Computed values

* niobium oxide phosphate (P4/n): DFT (r2SCAN) magnetic moment 0.0 μB per atom
* Ba2Fe2GeO7 (Cc): r2SCAN+U mean atomic volume 16 Å³/atom
* La2WO6 (P21/c): a learned potential, on slabs that it relaxed and DFT didn't mean surface energy γ of the equilibrium morphology (slabs relaxed by ML force field, not by DFT) 1.03 J/m², Wulff area fraction of the main facet family from slabs relaxed with a machine-learning potential but not with DFT 26 %, equilibrium crystal shape (ECS) flatness (slabs relaxed by ML potential, not DFT) 1.16, Wulff shape elongation (MLIP-relaxed slabs, no DFT relaxation) 1.11, Wulff shape sphericity (MLIP-relaxed slabs, no DFT relaxation) 0.93
* RbAlP$_2$ (P2$_1$2$_1$2$_1$): DFT (r2SCAN) bulk modulus K 32 GPa
* SrGa2Si2O8 (P21/c): hybrid DFT (HSE06) theoretical band gap 6.0 eV
* Rb$_7$Ce$_4$GdS$_{12}$ (P2/m): r2SCAN+rVV10 mean atomic volume 29 Å³/atom
* YNi$_4$Zn (F$\bar{4}$3m): DFT (r2SCAN) formation enthalpy -0.3 eV atom⁻¹
* Mg$_{10}$In$_2$O$_{13}$ (P$\bar{1}$), spin polarization neglected: DFT (r2SCAN) formation enthalpy -2.7 eV atom⁻¹
* La4NiCd (F-43m), (211) surface, no spin: DFT (r2SCAN) E$_{surf}$ 0.9 J/m²
* Pb2HfO6 (Pbcn): r2SCAN+rVV10 theoretical density 9.73 g/cc, formation energy with respect to competing phases 22 meV/atom, cohesive energy 5.28 eV atom⁻¹
* Si$_2$Te$_3$I$_2$ (P$\bar{4}$): DFT (r2SCAN) electronic contribution to the dielectric constant from r2SCAN 5.09
* CsOs$_{16}$Si$_{14}$Sb$_2$ (P4/mmm): DFT (r2SCAN) magnetic moment 0.0 μB per atom
* Al$_4$Si$_3$O$_{12}$ (I$\bar{4}$2d), Cu$_\text{i}$ center: the study of a defect (r2SCAN, against HSE06's band edges, with one trapped carrier's self-interaction removed) defect formation energy for a midgap Fermi level, minimized over the allowed atomic chemical potentials 1.88 eV, Cu_i formation energy (E$_F$ at midgap, elemental Cu reference) 1.88 eV
* Sr$_9$In$_2$As$_6$Te$_3$ (Pmmn): hybrid DFT (HSE06) theoretical smallest direct band-gap energy E$_g$,dir 0.98 eV, theoretical band gap with SOC 0.90 eV
* RuNb$_{38}$O$_{39}$ (Pmmm): DFT (r2SCAN) bulk modulus K 261 GPa
* KHf$_2$N$_3$ (P6$_3$/mmc): DFT (r2SCAN) theoretical density 8.76 g/cc, formation energy with respect to competing phases -135 meV/atom, cohesive energy 6.30 eV atom⁻¹